{"formula": "Ca₃MoO₆(0001) slab", "sg": "#146", "xc": "r2SCAN", "E_surf [J/m^2]": 0.95}